Formula; Symmetry; measured; Functional; Calculated bandgap [eV]
monoclinic As1 Ba1 Bi1; C2/m, #12; -; HSE06; 0.00
CsPaIrO6; Imma; -; r²SCAN; 0.46
Na3CeY3Se8; R-3m; -; r2SCAN+rVV10; 1.17
monoclinic La1 Se3 Ta1; C2/m, #12; -; HSE06; 0.00
orthorhombic fluorosulfonic acid; P2_12_12_1, #19; -; HSE06; 8.40
orthorhombic Br2 Cl2 Hg1 K2; Pbam, #55; -; HSE06; 3.28
monoclinic In3 Sc1 Se6 Y2; C2/m, #12; -; HSE06; 0.96
YMgGa2; P4/mmm; -; r²SCAN; 0.00
tetragonal Ca2 Mg1 N4 Np1; I4/mmm, #139; -; HSE06; 2.93
rhombohedral tantalum diselenide; R-3m, #166; TaSe2 (phase not stated): band gap = 0 eV (a metal, no gap); HSE06; 0.00
rhombohedral N2 Th1 Zn1; R-3m, #166; -; HSE06; 3.09
Ba6Nb2O11; P1; -; HSE06; 4.91